{"compound": "Ba3Ca5", "space_group": "R-3m", "method": "r2SCAN", "ħω_p [eV]": 1.43, "root-mean-square Fermi velocity [×10⁵ m/s]": 2.19, "ρ_0 × λ [×10⁻¹⁶ Ω m²]": 58.2, "plasma frequency along the direction where it is lowest [eV]": 0.34, "highest plasma frequency ω_p in any direction [eV]": 1.74, "resistivity–mean free path product along the best axis [×10⁻¹⁶ Ω m²]": 39.8}